First-principles data

DFT-r2SCAN predicts that Au2Ta6C3 (R-3m) has a formation energy of -0.56 eV/atom. r2SCAN+rVV10 gives Zn4HfP4 (P-3m1) a formation energy of -0.44 eV/atom. DFT-r2SCAN gives CsSiAsTe (P-43m) a formation energy of -0.53 eV/atom. DFT-PBEsol predicts that La3Ca2Ge3 (P63/mcm) has a formation energy of -0.72 eV/atom. r2SCAN+rVV10 gives MoTaSn4Cd6Ag12Te12Se12 (C2) a formation energy of -0.26 eV/atom. r2SCAN+U predicts that WO3 (R3) has a formation energy of -2.17 eV/atom. Experiment gives WO3 (monoclinic, P21/c) a formation enthalpy of -842.7 kJ/mol (298 K). r2SCAN+D4 gives AlTe2 (P63mc) a formation energy of -0.28 eV/atom. r2SCAN+U predicts that MnMg22Cu2O28 (C2/m) has a formation energy of -2.68 eV/atom. r2SCAN+rVV10 predicts that Y2Ca2Se5 (R-3m) has a formation energy of -2.21 eV/atom. DFT-r2SCAN gives InIrLa (P-62m) a formation energy of -0.77 eV/atom. DFT-r2SCAN predicts that CsPt4Te2 (Cmmm) has a formation energy of -0.32 eV/atom. DFT-HSE06 gives InSb3O6 (P-1) a formation energy of -1.31 eV/atom. DFT-r2SCAN predicts that AgBa (Pnma) has a formation energy of -0.27 eV/atom. DFT-r2SCAN gives Pd7Sc (Fm-3m) a formation energy of -0.45 eV/atom. DFT-r2SCAN predicts that Zr12TlPbC6Te4 (P-6) has a formation energy of -0.93 eV/atom. DFT-r2SCAN predicts that PtSbAs (P213) has a formation energy of -0.54 eV/atom. r2SCAN+U+rVV10 predicts that KNiP3O9 (R3) has a formation energy of -2.31 eV/atom. DFT-r2SCAN gives NiNdB (P4/nmm) a formation energy of -0.40 eV/atom. r2SCAN+U gives IrCr2Cu3O6 (C2/m) a formation energy of -1.38 eV/atom. DFT-r2SCAN gives HfSr6O8 (Fm-3m) a formation energy of -3.18 eV/atom. DFT-r2SCAN predicts that rhombohedral BiBa2SbO6 has a formation energy of -2.24 eV/atom. DFT-r2SCAN gives SrNaSb (P-62m) a formation energy of -1.04 eV/atom. r2SCANh gives SnMg15As8N24 (P1) a formation energy of -0.56 eV/atom. BEEF-vdW gives Sc3Zr3Ni2 (Amm2) a formation energy of -0.23 eV/atom.